Simulation summary

Compound, Space group, Case, Theory, Remark, Result
lithium bismuthate (LiBiO3), R-3c, "(11-20)-oriented surface, 5.4-Å-thick slab", DFT (PBEsol), -, ionization potential (IP) 7.01 eV
SnSi6C7, R3m, "Ga substituting for Si (site 5 of 6), 5.56% Ga", WC, -, calculated max. energy gap near E_F 1.117 eV; calculated energy of the lowest unoccupied state relative to the highest occupied state 0.000 eV
TaVN2, P3, "neutral V vacancy (site 3 of 3), 36-atom cell, from the pure elements", DFT-LDA, doubtful: it includes the strain energy of another functional's geometry, E_form 4.40 eV
NaCl, -, "(001) film, about 14 Å thick", r2SCAN meta-GGA, -, electron affinity χ 1.09 eV